{"compound": "YMgRh4In2", "space_group": "P4/mmm", "method": "DFT-r2SCAN", "Y 4d orbital occupancy per atom": 2.1, "centroid of the occupied Y 4d PDOS (E_F = 0) [eV]": -2.81, "Rh 4d orbital occupancy per atom": 8.5, "centroid of the occupied Rh 4d PDOS (E_F = 0) [eV]": -2.11, "In 5s orbital occupancy per atom": 1.1, "centroid of the occupied In 5s PDOS (E_F = 0) [eV]": -6.30}
{"compound": "C14H19N7", "space_group": "P-1", "method": "r²SCAN+rVV10 shifted to the HSE06 gap", "direct absorption onset at α = 1 μm⁻¹ [eV]": 5.54, "theoretical energy difference ΔE (absorption onset minus band gap) [eV]": 0.07, "direct absorption onset at α = 10 μm⁻¹ [eV]": 5.65, "absorption coefficient at 589 nm from direct transitions [per μm]": 0.00, "theoretical maximum power conversion efficiency of a 0.5 μm thick solar cell from direct absorption [%]": 0.0}
{"compound": "Zn3V12Ge", "space_group": "Pmmm, #47", "method": "DFT-r2SCAN", "d_NN(V–V) [Å]": 2.37, "first-neighbor distance r(V–Zn) [Å]": 2.67, "first-neighbor distance r(V–Ge) [Å]": 2.68}
{"compound": "Cs3LaPu2S6", "space_group": "C2/m", "method": "r²SCAN+rVV10", "hole effective density of states (Nv) at 300 K [cm⁻³]": 3.5e+20, "spacing between the uppermost valence band and the next one of like spin [eV]": 0.00, "absolute VBM↑–VBM↓ separation [eV]": 1.69}
{"compound": "TiSb", "space_group": "P6_3/mmc, #194", "method": "DFT-r2SCAN", "Im ε_inter at ħω = 0.5 eV": 54, "Im ε_inter at ħω = 0.75 eV": 48, "Im ε_inter at ħω = 1 eV": 36, "Im ε_inter at ħω = 1.25 eV": 20, "Im ε_inter at ħω = 1.5 eV": 15, "Im ε_inter at ħω = 2 eV": 16}
{"compound": "Bi8Pd3Sr4", "space_group": "P-4m2, #115", "method": "r²SCAN+rVV10", "volume-normalized absorption cross section of a small nanosphere in water (400–700 nm) [μm²/μm³]": 36, "volume-normalized absorption cross section of a small nanosphere in water (700–1350 nm) [μm²/μm³]": 5.2}
{"compound": "Bi2WY6", "space_group": "P-62m, #189", "method": "r²SCAN+rVV10", "site-resolved magnetic moment (W) [Bohr magnetons]": -0.44}
{"compound": "ZrSc2YSb2", "space_group": "I4mm, #107", "method": "DFT-r2SCAN", "electric field gradient V_zz at Y [×10²¹ V/m²]": -4.31, "η_Q(Y)": 0.00, "electric field gradient V_zz at Sc [×10²¹ V/m²]": 1.79, "η_Q(Sc)": 0.71, "size of the Sc NMR quadrupolar coupling C_Q [MHz]": 9.54, "max. NQR freq. (Sc) [MHz]": 1.93}